DFT results

crystal	case	theory	remark	result
α-cristobalite SiO₂(101) surface with 4.9 single silanol groups per nm²	surface O atom (bonded to Si, and to Hf of the adsorbate; 0.3 Å below the adsorbate-free surface's top heavy atom) beside the adsorbed product of the step O-Hf(C5H5)(NMe2)2* + H2O2 → O-Hf(C5H5)(NMe2)(OOH)* + HNMe2 (earlier: HfCp(NMe2)3 binds at O-H and loses NMe2 as HNMe2), at a coverage of 0.61/nm²	HSE06 ΔSCF on r2SCAN+rVV10 geometries	its lab check passed, but had no case like this; the product may have lower forms	BE(O 1s) relative to E_vac of the surface prior to adsorption (single-line experimental calibration) 536.41 eV; E_B(O 1s) − E_B(substrate O 1s) -1.54 eV
HfO₂(1̄11) (monoclinic, hydroxylated, 2.3 terminal OH nm⁻² + 2.3 bridging OH nm⁻²)	surface O atom (bonded to 3 Hf, and to Si of the adsorbate; 1.2 Å below the adsorbate-free surface's top heavy atom) beside intact adsorbed SiF4, at a coverage of 0.76/nm²	HSE06 ΔSCF on r2SCAN+rVV10 geometries	its lab check passed, but had no case like this	BE(O 1s) relative to E_vac of the surface prior to adsorption (single-line experimental calibration) 535.82 eV; E_B(O 1s) − E_B(substrate O 1s) 0.62 eV
monoclinic HfO2(010) between TiN(001) electrodes with 3.7 more O per nm²	O atom (bonded to 1 Ti at 1.94 Å and 2 Hf at 2.02 to 2.29 Å; 5.2 Å from the defect's centre; 2.0 Å into the monoclinic HfO2(010) from the electrode's outer plane) at an O vacancy (4.3 Å into the monoclinic HfO2(010) from the electrode's outer plane) in a stack	PBEsol ΔSCF on r2SCAN geometries	atoms' shifts narrowly missed their lab check; one small model of the interface; includes a wider rearrangement of the stack; the oxide's binding energies are probably too high	O 1s CEBE (zero at E_F, scale calibrated to one measured line) 530.36 eV
Si(111), with one H on each top Si atom	O atom (bonded to Ru, and to Si of the surface; one of 2 alike) of intact adsorbed RuO4, coverage 0.87 per nm²	HSE06 ΔSCF on r2SCAN+rVV10 geometries	its lab check passed, but had no case like this; at best metastable, as a reacted form is lower; a bond of the surface opens; less sure, as electrons probably drifted into a level that the hole pulls down	BE(O 1s) relative to E_vac of the surface prior to adsorption (single-line experimental calibration) 535.71 eV